Computed values

1. palladium at the coincidence-lattice interface of molybdenum (110) with the oxygen-terminated (0001) face of α-quartz SiO2, minimum-energy site, areal solute density 1/1.19 nm⁻², commensurate 17:6 surface cells, θ = 4.7°, ε(SiO2) = -0.9%, -4.3%: r2SCAN (remark: an idealized interface, with no sites tried inside the SiO2; the partner has distorted) distance from the Pd solute to the nearest Mo atom 2.62 angstrom, distance from the Pd solute to the nearest O atom 3.14 angstrom, distance from the Pd solute to the nearest Si atom 3.49 angstrom, atoms-in-molecules (AIM) charge of the Pd solute atom -0.59 e, Voronoi atomic volume of segregated Pd 17.1 Å3